Calculated properties

We ran G0W0 from r²SCAN on tetragonal MgSi7P2 (I-4m2) and found that its computed Eg^dir (G0W0+SOC) is 1.07 eV and its computed energy of the minimum direct gap above Eg in G₀W₀ with SO coupling is 0.03 eV.